Calculated properties

B19 MoIr, -3% strain applied along the [001] axis by DFT-LDA => lowest optical phonon at the zone centre (negative if imaginary) 100.0 cm⁻¹